DFT results

compound	space group	functional	result
orthorhombic YRuAl4	Pmma	DFT-r2SCAN	imaginary part of the interband dielectric function at 3 eV 15; imaginary part of the interband dielectric function at 5 eV 9.7
triclinic TeO2	P-1	r2SCAN+rVV10	stiffness coefficient c11 42.5 GPa; stiffness coefficient c12 23.6 GPa; stiffness coefficient c13 32.7 GPa; stiffness coefficient c22 79.9 GPa; stiffness coefficient c23 19.0 GPa; stiffness coefficient c33 85.7 GPa
monoclinic SrCr3(P2O7)2	P21/c	r2SCAN+U shifted to the HSE06 gap	refractive index along the b axis at 589 nm 1.66; n (λ = 589 nm, E nearly ⊥ bc) 1.67; n(589 nm) at 8° from c 1.68
monoclinic Pr4B4O11F2	C2/c	r2SCAN shifted to the HSE06 gap	n (λ = 589 nm, E nearly ⊥ bc) 1.85; refractive index along the b axis at 589 nm 1.85; n(589 nm) at 7° from c 1.88